[SevenNet-0 (machine-learned potential)] tetragonal Sc₂ZrGa₉ in P4/mmm, No. 123, neutral missing Ga atom (v_Ga) (site 4 of 4), vs. pure elements, 24 atoms/cell: formation energy = 0.95 eV
[PBEsol] rhombohedral In₅Ga₂P₆As in R3m, No. 160, neutral As on the Ga site (As_Ga) (next to 1 As and 3 P), vs. pure elements, 42 atoms/cell: formation energy = 1.80 eV
[r²SCAN] orthorhombic TiNbWRu in Pmmm, No. 47, neutral W on the Nb site (W_Nb), vs. pure elements, 32 atoms/cell: formation energy = 0.30 eV
[r2SCAN+SOC] rhombohedral Au₂Cu₃InSn₆ in R3̄, No. 148, neutral Au on the Cu site (Au_Cu) (next to 1 Au, 1 In and 6 Sn), vs. pure elements, 24 atoms/cell (remark: doubtful: it includes the strain energy of another functional's geometry): formation energy = -0.28 eV
[PBEsol] triclinic Ti₃Se₅ in P1̄, No. 2, neutral missing Ti atom (v_Ti) (site 4 of 4), Ti-rich limit, 32-atom supercell: formation energy = 3.81 eV
[PBEsol+D3(BJ)] monoclinic Al₃As₂Sb in Pm, No. 6, neutral missing Sb atom (v_Sb) (site 1 of 2), vs. pure elements, 48 atoms/cell (remark: doubtful: it includes the strain energy of another functional's geometry): formation energy = 3.26 eV
[HSE06] triclinic Sr₂B₂S₅ in P1, No. 1, neutral native S interstitial (Sᵢ), vs. pure elements, 36 atoms/cell: formation energy = 0.25 eV
[r2SCAN+rVV10] trigonal Sr₃ZrFe₂O₉ in P3̄m1, No. 164, neutral missing O atom (v_O) (next to 1 Fe and 1 Zr), vs. pure elements, 45 atoms/cell (remark: doubtful: it includes the strain energy of another functional's geometry): formation energy = 2.32 eV
[r2SCAN+rVV10+SOC] monoclinic CaSb₃ in C2/m, No. 12, neutral native Sb interstitial (Sbᵢ), Sb-rich limit, 32-atom supercell (remark: doubtful: it includes the strain energy of another functional's geometry): formation energy = 1.46 eV
[LDA] monoclinic RbMgAuTe₂ in C2/m, No. 12, neutral missing Rb atom (v_Rb), vs. pure elements, 30 atoms/cell (remark: doubtful: it includes the strain energy of another functional's geometry): formation energy = 3.09 eV
[PET-OMat-S (machine-learned potential)] hexagonal LaNiGe in P6₃/mmc, No. 194, neutral missing La atom (v_La), vs. pure elements, 24 atoms/cell: formation energy = 3.95 eV
[PET-OMat-S (machine-learned potential)] Ca2Ga5Al3 in P-4m2, neutral Ca vacancy, 30-atom cell, from the pure elements: formation energy = 2.20 eV
[r²SCAN] tetragonal Cs₂MnF₂Cl₄ in I4/mmm, No. 139, neutral H interstitial (Hᵢ), vs. pure elements, 36 atoms/cell: formation energy = 2.12 eV
[r2SCAN+D3(BJ)-ATM] orthorhombic ordered Mg₀.₅Zn₀.₅O in Cmmm, No. 65, neutral missing Zn atom (v_Zn) (site 2 of 2), vs. pure elements, 24 atoms/cell: formation energy = 4.78 eV
[PBEsol] orthorhombic Fe₄CoNi₃B₄ in Amm2, No. 38, neutral B on the Fe site (B_Fe) (next to 4 B, 1 Co, 3 Fe and 7 Ni), vs. pure elements, 36 atoms/cell: formation energy = 1.40 eV
[HSE06] monoclinic ScNiF₅ in C2/c, No. 15, neutral native F interstitial (Fᵢ), vs. pure elements, 28 atoms/cell (remark: not the ground state; doubtful: it includes the strain energy of another functional's geometry): formation energy = 0.62 eV
[PBEsol] Ti2Pt3Pd3 in P63/mmc, neutral Ti-on-Pd antisite, 48-atom cell, from the pure elements: formation energy = 0.27 eV
[vdW-DF-cx] triclinic SrMg₁₁Pt in P1̄, No. 2, neutral Sr on the Mg site (Sr_Mg) (next to 8 Mg and 2 Pt), vs. pure elements, 26 atoms/cell (remark: doubtful: it includes the strain energy of another functional's geometry): formation energy = 1.18 eV
[PBEsol] VMo3N4 in P-6m2, neutral N vacancy (next to 3 Mo and 3 V), 32-atom cell, from the pure elements: formation energy = 2.95 eV
[LDA] tetragonal Ca₂MgAu in P4/mmm, No. 123, neutral missing Ca atom (v_Ca), vs. pure elements, 32 atoms/cell (remark: doubtful: it includes the strain energy of another functional's geometry): formation energy = 1.81 eV
[PBEsol] SnSi6 in C2/m, neutral Li interstitial, 42-atom cell, Sn-rich: formation energy = -0.05 eV
[PBEsol] triclinic Rb₂AgAsS₄ in P1̄, No. 2, neutral missing Rb atom (v_Rb) (8-fold site), vs. pure elements, 32 atoms/cell: formation energy = 3.33 eV
[LDA] tetragonal Al₃P₂As in P4̄m2, No. 115, neutral missing Al atom (v_Al) (site 1 of 4), vs. pure elements, 48 atoms/cell (remark: doubtful: it includes the strain energy of another functional's geometry): formation energy = 5.07 eV
[r2SCAN+rVV10+SOC] monoclinic NbWS₂Se₂ in Cm, No. 8, neutral Cu interstitial (Cuᵢ), vs. pure elements, 24 atoms/cell (remark: doubtful: it includes the strain energy of another functional's geometry): formation energy = -0.36 eV